First-principles data

At the rev-vdW-DF2 level, a SiHCl3 surface species on C54-TiSi2(131) with Si and Ti in the outermost layer (axis lengths a < b < c) (remark: this method missed its lab check) shows a binding energy to the surface (negative if bound) of -0.97 eV and a formation energy referenced to gas-phase HCl, SiH4 and H2 of -3.39 eV.

According to optB88-vdW//rev-vdW-DF2, the loss of one H atom from adsorbed HCOOH to the Ru(10-15) surface, leaving COOH* and H* (remark: the same calculation in rev-vdW-DF2 missed its lab check; the saddle is mainly another motion than the bond's breaking) has a transition-state energy relative to the adsorbed reactant of 0.19 eV and a transition-state energy relative to the gas-phase reactant of -1.10 eV.